Calculated properties

Sb2O3 [Pmmn]; optB88-vdW; structural energy difference relative to the Pccn form: 161.1 meV atom⁻¹